First-principles data

Calculations on neutral Te on the Zn site in K2 Te2 Zn1 (space group C2/c) (30-atom simulation cell, with respect to the elemental phases) with r2SCAN+D4+SOC (remark: doubtful: it includes the strain energy of another functional's geometry) yield a defect formation energy of 2.23 eV. Calculations on the (001) surface plane of Cl5 Cs2 Ir1 O1 (space group Cmcm) (thickness t = 17.3 Å) with r²SCAN yield an ionization energy of 6.52 eV. Calculations on the (10-10) surface of BaPdAg2Ga4 (space group R-3m) (3.8 Å film) with LDA (remark: doubtful) yield a density of states within about 0.2 eV of the Fermi level of 0.494 states/eV per atom. Calculations on a substitutional Pd impurity at the Pt site in In2 Pt3 (space group P63/mmc) (on 1 of 24 sublattice sites) with GGA-PBEsol (remark: doubtful) yield a density of states within about 0.4 eV of the Fermi level of 0.217 states/eV per atom. With GGA-PBEsol, we obtain for Bi1 In4 S8 Sb3 (space group R-3m) a volume of 24.5 Å³/atom. With r²SCAN, we obtain for N2 Ta1 W1 (space group Cmc21) a lattice constant a of 5.746 Å, a lattice constant b of 5.795 Å and a lattice constant c of 5.029 Å. Calculations on Mg1 Pt4 Sc1 Si2 (space group Amm2) with r²SCAN yield a lattice constant a of 7.010 Å, a lattice constant b of 3.543 Å and a lattice constant c of 10.11 Å. Calculations on As1 Ga1 In4 P4 (space group Imm2) with GGA-PBEsol yield a volume of 24.8 Å³/atom.